Calculated properties

[ωB97X-D3(BJ)] pre-reaction complex of the gas-phase protolysis TiI4 + CH3C(O)OH → Ti(CH3C(O)O)I3 + HI, singlet state: Ti-I distance (bond that the reaction breaks) = 2.60 Å, Ti-I Mayer bond order (bond that the reaction breaks) = 1.04, H-O distance (bond that the reaction breaks) = 0.99 Å, H-O Mayer bond order (bond that the reaction breaks) = 0.87, Ti-O distance (bond that the reaction forms) = 2.10 Å, Ti-O Mayer bond order (bond that the reaction forms) = 0.32